Computed values

| formula | space group | case | theory | remark | theoretical energy band gap [eV] | measured |
|---|---|---|---|---|---|---|
| MgZnS2 | Pmc21 | -2.4% [010] uniaxial strain | PBEsol | - | 2.5 | - |
| C7H6Cl4N2O2 | Cc | at 4 GPa | DSH | - | 5.2 | - |
| lead borophosphate | P3121 | +1.2% (10-10) biaxial strain | B3PW91 | - | 6.3 | - |
| DyIrAl2 | Cmcm | on the lattice of DyNiAl2 | PBEsol | - | 0.0 | - |
| 15R-silicon carbide | - | strained +2.25% in shear between [11-20] and [1-100] | BLYP | - | 2.1 | unstrained SiC (15R, R3m): band gap 3.0 eV (indirect) |
| La2Ni17 | R-3m | - | HSE12s | - | 0.0 | - |
| Sr2Cu2ZrSe5 | C2/m | - | GW (G0W0 from r2SCAN) | doubtful | 0.5 | - |
| BaSi4O9 | P-6c2 | - | HSE06 | - | 6.2 | - |
| NbSn2Te6 | C2/m | - | HSE06+D3(BJ) | - | 0.0 | - |
| CrAs2Se6 | R3 | - | rev-vdW-DF2+SOC | - | 0.0 | - |
| YCrFeCoC | Pmmm | - | HISS | - | 0.0 | - |
| Sc3Au2Cu | P-3m1 | - | PBEsol | - | 0.0 | - |
| SnTeS4 | P2/m | strained +4.5% in shear between [100] and [010] | evGW@r2SCAN | - | 1.4 | - |
| Pd5SnAs2 | Immm | on the lattice of Ni5SnAs2 | optB86b-vdW | - | 0.0 | - |
| t-hafnia | - | - | PBEsol | - | 4.4 | HfO2 (phase not stated): band gap 5.65 eV (indirect) |
| LaSn2BiO6 | R-3 | +1% [11-20] uniaxial strain | LAK | - | 1.6 | - |
| AgSe2O5 | C2/c | - | optB88-vdW | - | 0.0 | - |
| ScTa5 | Cm | at 1 GPa | HSE06 | - | 0.0 | - |
| C7H3IN4 | P21 | at 1.5 GPa | RS-DDH | - | 4.1 | - |
| iridium pernitride | P21/c | -1% [010] uniaxial strain | MS1 | - | 0.5 | - |
| Sr4ZnCdSi4O2S12 | P-4 | [100] axis strained by +3%, remaining dimensions unchanged | optPBE-vdW | - | 3.0 | - |
| Mg6Pt2Ag | P-3m1 | - | r2SCAN | - | 0.0 | - |
| Ag2AlGaS2Te2 | C2 | - | r2SCAN | - | 1.3 | - |
| MgAt2 | I-42d | - | HSE06 | - | 3.5 | - |
| CuTeAsSe | R3m | - | r2SCAN+D3(BJ) | - | 0.4 | - |
| Si2CN4 | Aea2 | - | DD-RSH-CAM | - | 7.4 | - |
| Hg5ZnS4TeSe | Pm | on the lattice of Cd5ZnS4TeSe | LDA | - | 0.0 | - |
| Al3VO7 | R3m | on the lattice of Ga3VO7 | PBEsol | - | 3.1 | - |
| TiVNb16 | C2/m | - | PBEsol | - | 0.0 | - |
| SrPdS2O | Cmcm | - | rMS-RPBEl | - | 0.0 | - |
| V2Sn3S2Se8 | P3m1 | in the Ta2Sn3S2Se8 lattice | r2SCAN+rVV10 | - | 0.0 | - |
| Cu4CdHgBr8 | Amm2 | - | ωB97X | - | 6.5 | - |